At the HSE06 ΔSCF on r2SCAN+rVV10 geometries level, a surface Hf atom (bonded to 6 O, and to Cl of the adsorbate; 1.4 Å below the adsorbate-free surface's top heavy atom) beside intact adsorbed Cl2 on bare monoclinic HfO2(-111) (coverage 0.76 per nm²) (remark: its lab check passed, but had no case like this; at best metastable, as a reacted form is lower; less sure for a transition metal in a compound) shows a ΔBE(Hf 4f7/2) vs. the substrate peak of 0.07 eV.